Calculated properties

Calculations on CH3C(CH)CH3* → CH3C(CH)CH2* + H* on the Si-terminated (10-11) surface of hexagonal MoSi2 with r²SCAN+rVV10//rev-vdW-DF2 (remark: the same calculation in rev-vdW-DF2 missed its lab check; the barrier may be too low, as DFT didn't follow the whole path) yield a reaction barrier measured from the adsorbed reactant of 1.19 eV.
With RPBE//rev-vdW-DF2, we obtain for the dissociation step *CH2CCHCCH → *CH2CCHC + *CH on the Al-terminated (001) facet of theta-phase CuAl2 a reaction barrier measured from the adsorbed reactant of 1.29 eV and an Ea,app (from the gas-phase reactant) of -1.13 eV.